DFT results

PBEsol predicts that Ru₇Ga₃ in #12 has a density of states within about 0.2 eV of the Fermi level of 0.823 states/eV per atom.